Calculated properties

Crystal	Case	Functional	Shortest bond length Hf-N [Å]	Longest bond length Hf-N [Å]	Bond length Hf-O (to the surface) [Å]	Height above the adsorbate-free surface's top heavy atom [Å]
La2O3(0001) (hexagonal phase, clean surface)	Hf atom (bonded to 4 N, and to O of the surface) of intact adsorbed Hf(NMe2)4, coverage 0.83 per nm²	r²SCAN+rVV10	2.10	2.14	2.11	2.4